Calculated properties

Crystal & Space group & Case & Theory & Density of states at the Fermi level [states/(eV atom)] \\
\hline
cubic tantalum carbide & Fm$\bar{3}$m, #225 & free-standing (110) nanofilm (thickness 1.11 nm), 7 atomic layers & PBEsol + non-self-consistent spin-orbit coupling on rescaled r²SCAN geometries & 0.360 \\
cubic platinum dialuminide & Fm$\bar{3}$m, #225 & free-standing (110) nanofilm (thickness 1.25 nm), 6 atomic layers & PBEsol + non-self-consistent spin-orbit coupling on rescaled r²SCAN geometries & 0.495 \\